Calculated properties

rhombohedral intermetallic MnPt7 in R-3m, rhombohedral was studied in DFT-PBEsol, where its ΔH_f equals -0.16 eV/atom.
Within WC, triclinic ordered CuIn0.5Al0.5S0.5Se1.5 in P1, triclinic is found to have a calculated minimum direct energy gap of 0.356 eV.